Calculated properties

Si-I, O_Si, net spin 1 μB at charge +1 and 0 μB at charge 0; HISS (remark: it has rearranged away from the named sites; this method missed its lab check); (1+/0) donor level above the valence band: 0.36 eV; donor ionization energy (1+/0): 1.06 eV [experimental value: Si (Fd-3m): defect level below the conduction band 0.16 eV (for O, donor, one of two levels), defect level below the conduction band 0.16 eV (for O, donor)]
Mo(CO)6 adsorbed on aminated monoclinic HfO2(001), with 3.8 bridging NH2 and 3.8 bridging OH per nm², coverage 0.95 per nm², intact; r²SCAN+rVV10 (remark: the surface is metastable, as it has a lower form); shortest bond from adsorbate O to surface Hf: 3.02 angstrom
amorphous In-Zn oxide (In:Zn = 5:1), O atom (bonded to 3 In and 1 Zn; 2.79 Å from the defect) at interstitial H (charge -1; as H on metal; nearest metals In at 1.8 Å, Zn at 1.9 Å, In at 2.8 Å, Zn at 2.9 Å and In at 2.9 Å); r2SCAN (remark: not checked against measurements; a learned potential made the glass; usually not the lowest form at this charge; without the cell's charged background, about 0.2 eV higher per unit of positive charge; with the core hole its sign may differ); initial-state oxygen 1s core-electron binding energy minus its mean value in the film without defects: 0.14 eV; initial-state chemical shift of the O 1s XPS binding energy from the same atom's defect-free value: -0.12 eV
wurtzite AlN (P63mc), Ca_Al–Hf_Al, charge -1, spin 1/2, about C1 symmetry, nucleus: Al with 4 N at 1.80 to 1.91 Å, 5.44 Å from the atom with the most spin; PBEsol on HSE06 geometries (remark: the isotropic part lacks core polarization); isotropic hyperfine parameter a for ²⁷Al: 36.7 MHz; axial part b of the aluminum-27 hyperfine interaction (A∥ = A_iso + 2b): 0.96 MHz
4H-SiC, B_C–Sc_Si, in its lowest form at each charge; DD-r²SCAN (remark: the pair may not be bound; not checked against measurements); relaxation volume for q = -2, E_F at the VBM: 14.8 Å^3; relaxation volume in charge state -2 with the Fermi level at the conduction band minimum: 13.8 Å^3; sensitivity of the defect formation energy to biaxial tensile strain in the (001) plane, charge state -2, electron chemical potential at the VBM: -440 meV/%; linear coefficient of E_f(ε) for uniaxial stress in the [100] direction, ε > 0 in tension, charge state -2, ε_F at the VBM: -175 meV/%
O-vacancy defect near the Hf0.5Zr0.5O2(100) (orthorhombic)/Al2O3 (amorphous) interface, 1.9 Å into the amorphous Al2O3 from interface 2, at a site bonded to 3 Al; HSE06 (remark: one site in one model; a metastable level; not converged with the cell's size; this method missed its lab check); CTL (+1/0) relative to the o-Hf0.5Zr0.5O2 VBM: 3.01 eV; depth of the (+1/0) trap level below the conduction band edge of orthorhombic Hf0.5Zr0.5O2: 2.56 eV; (+1/0) charge transition level above the VBM of amorphous Al2O3: 2.60 eV; trap level (+1/0) below E_C of a-Al2O3: 2.84 eV
non-crystalline In–Ga–Zn oxide with [In]:[Ga]:[Zn] = 5:1:6, O atom (neighbours In at 2.03 Å (which has 5 O), In at 2.05 Å (5 O), In at 2.08 Å (5 O); 3.04 Å from the defect) at interstitial H (charge -1; as H on metal; nearest metals Zn at 1.7 Å, Zn at 1.9 Å, In at 2.3 Å, Zn at 2.5 Å and Zn at 3.1 Å); r2SCAN (remark: not checked against measurements; a learned potential made the glass; usually not the lowest form at this charge; includes a lasting rearrangement of the glass; without the cell's charged background, about 0.2 eV higher per unit of positive charge; with the core hole its sign may differ); initial-state oxygen 1s core-electron binding energy minus its mean value in the film without defects: -0.22 eV; initial-state chemical shift of the O 1s XPS binding energy from the same atom's defect-free value: 0.43 eV
aqueous-phase Sn–O bond scission by HF + H3O⁺ in the SnO2 model cluster SnF3-OSn(OH)3, 3 further explicit waters, etchant at 1 mol/L, its parts already together, a path on which the metal first binds the new group; ωB97M-V/C-PCM//B3LYP-D4 (remark: this method missed its lab check; the change with temperature is unreliable; the metal has fewer neighbors than in many solids, so may react far more easily than its film; the metal may hold too few waters; ωB97M-V's barriers on metals are below measured ones; forms with a further bridge, which can be much lower, were left out); log10 of the Eyring rate constant per bond (s⁻¹) at 80 °C and 1 M preassociated etchant: 5.7
β-Ga2O3 (C2/m), C_O–V_O, on the O site with 3 Ga neighbours at a mean 1.91 Å and the O site with 4 Ga neighbours at a mean 2.01 Å, net spin 1 μB at charge +1 and 0 μB at charge 0, in a metastable form at charge +1; DD-r²SCAN (remark: one charge is never the lowest (negative U); the host also self-traps holes; such values missed their lab check); vertical emission energy for radiative hole capture at charge state 0: 1.87 eV; Franck-Condon photoionization energy for hole release from charge +1: 4.63 eV
CH3OH* → CH3O* + H* on Al/Cu-terminated η2-CuAl(001) (axes b < c < a); r²SCAN+rVV10//rev-vdW-DF2 (remark: the same calculation in rev-vdW-DF2 missed its lab check); forward barrier E_a,fwd, referenced to the adsorbed reactant: 0.63 eV; E_TS relative to the gas-phase reactant: -0.47 eV
fluorinated α-Al2O3(0001) with 15.3 μ-F per nm², after adsorbing 4.4 HF/nm², removal of one surface atom as H2O(g), 1.37 nm² cell; rev-vdW-DF2//r²SCAN+rVV10 (remark: not checked against measurements; a rebuilt layer, which a real surface needn't reach; an upper bound); E_rem, lowest value among the sites found, any ligands sourced from the surface: 1.47 eV
orthorhombic antipolar ZrO2 (space group No. 61, Pbca) containing indium on 6.25% of its cation sites and charge-balancing oxygen vacancies on 1.56% of its O sites, clamped to the polar phase's (111) plane at 0% biaxial strain, in its own lowest orientation, one quasi-random Zr30In2O63 cell; r²SCAN+rVV10 (remark: not checked against measurements); pseudocubic short-axis length: 5.044 angstrom; pseudocubic lattice parameter b_pc, with a_pc ≤ b_pc ≤ c_pc: 5.112 angstrom; pseudocubic long-axis length: 5.260 angstrom
reaction SiH3N(CH3)2* → N(CH3)2* + SiH3* on Ni-terminated δ-Ni2Si(100) (axes b < a < c) precovered with 2.9 PF3 per nm², 1.05 nm² cell; optB88-vdW//rev-vdW-DF2 (remark: the same calculation in rev-vdW-DF2 missed its lab check on clean surfaces' barriers; the layer rearranges into a higher form than its reference, and a lower one may exist; an adsorbed state may be short-lived; it may split as it lands); forward barrier E_a,fwd, referenced to the adsorbed reactant: 0.79 eV
aqueous cleavage of the Si-P bond of SiH2(OH)-PH2 (a cluster model of phosphorus-doped silicon) by HF2⁻ with NH4⁺, 3 further explicit waters, etchant at 1 mol/L, its parts already together, associative path; ωB97M-V/C-PCM//B3LYP-D4 (remark: this method missed its lab check); Δ‡G at 25 °C (greatest increase from the reactants or any preceding local minimum): 61.9 kJ mol⁻¹; log10 of the Eyring rate constant per bond (s⁻¹) at 25 °C and 1 M preassociated etchant: 1.9
surface dissociation step CH2C(O)CHC(CH2)O* + * → CH2C(O)CHC(CH)O* + H* on Al/Ru-terminated RuAl(110); optB88-vdW//rev-vdW-DF2 (remark: not checked against measurements); Δ_rE for separately adsorbed species: -0.13 eV
reaction Ti(N(CH3)2)2Cl2* → Ti(N(CH3)2)2Cl* + Cl* on Al-terminated γ-TiAl(110) precovered with 3.7 N(CH3)2 per nm², 1.37 nm² cell; RPBE//rev-vdW-DF2 (remark: may include the slab's own magnetism; the program warned about an electronic state; the layer rearranges into a higher form than its reference, and a lower one may exist); E_TS relative to the gas-phase reactant: 3.78 eV
CuAu-type In0.5Ga0.5As, Si_In–V_In, In and Ga in alternate (001) planes (the real alloy is mostly random), charge -1, Cs symmetry, local vibrational mode: the 2nd highest of 3; r2SCAN; KE(defect Si)/KE(mode): 0.83; mode kinetic energy fraction on As at 2.43 Å from the defect's Si: 0.06; KE(As)/KE(mode) for As at 2.44 Å from defect Si (higher ratio of 2 such atoms): 0.05; proportion of the vibrational mode's kinetic energy carried by an As neighbour 2.44 Å away from the Si of the defect (lesser share of 2 such neighbours): 0.04; vibration angle of the defect's Si atom with respect to the c-axis: 8 deg
InAs (F-43m), in shear on (001) along [110], other stresses relaxed; r2SCAN (remark: this method missed its lab check); ideal shear strength (first maximum of the true stress): 7.97 GPa; ratio of ideal shear strength to shear modulus: 0.207
VSi2 (P6222), P at a vacancy trap on the Si sublattice, P next to 5 V and 9 Si; PBEsol on rescaled r²SCAN geometries (remark: not checked against measurements); ZPE-uncorrected E_bind(P_i–vacancy) with attraction taken as positive: 6.53 eV; trapping energy of interstitial phosphorus at the vacancy (positive if trapping is favourable, including r2SCAN zero-point energy): 6.56 eV
diamond-cubic Ge (Fd-3m), Sb on Ge's site next to a vacancy of Ge, at the measured lattice, charge 0, spin 1/2, about Cs symmetry, nucleus: Ge with 4 Ge at 2.45 to 2.47 Å, 4.09 Å from the atom with the most spin; DD-PBE0 on HSE06 geometries (remark: the isotropic part lacks core polarization); ⁷³Ge isotropic HF parameter a: -14.2 MHz; ⁷³Ge anisotropic hf coupling A_aniso (A∥ = A_iso + 2A_aniso): -1.87 MHz
otherwise clean GaAs(001) with the α variant of the centred 4×4 reconstruction, reaction CH3* + H* → CH4(g) (recombinative desorption) at the two atoms of one dimer (Ga-CH3 and As-H), the dimer is the middle one of its block, 1.28 nm² cell; RPBE//r²SCAN+rVV10 (remark: not checked against measurements; the surface rearranged as it relaxed); reaction energy with products at infinite separation: -0.68 eV; reaction energy with products still adsorbed: -0.60 eV; ΔE_des of the gaseous product: -0.08 eV
α-cristobalite SiO2(101) slab bearing 4.9 single silanols (≡Si-OH) per square nanometer of surface, band of the antisymmetric deformation of CH3 bonded to N (2 modes per cell) at the reacting site after the step O-HfCl3* + MeNH2 → O-HfCl2(NHMe)* + HCl (earlier: HfCl4 binds at O-H and loses Cl as HCl), 1.6 nm² cell; r²SCAN+rVV10 (remark: not checked against measurements; the product may have lower forms); IR intensity per cell from the dynamic dipole normal to the surface: 6.9 km/mol
W (Im-3m), Y solute substituting for W at the 71° mixed dislocation with Burgers vector 1/2⟨111⟩, Burgers vector 1/2⟨111⟩, line along ⟨111⟩, glide plane (110), one defect per 8.2 Å of line; PBEsol; nearest-neighbor distance of Y in the bulk: 2.79 angstrom; net charge on the yttrium atom from Löwdin population analysis, in the bulk: -0.44 e
isolated Cr adatom at the B-type step (triangular microfacet) on Rh(111); transition-state theory on RPBE with PBEsol's prefactor (remark: the same calculation in r2SCAN+rVV10 missed its lab check on barriers; the search for paths was incomplete; a saddle lies slightly off the traced path; only a scale, as the barrier is under 3 kT); single-path rate of terrace migration by hopping at 250 °C: 1.8e+11 s⁻¹; single-path rate of terrace migration by hopping at 400 °C: 3.2e+11 s⁻¹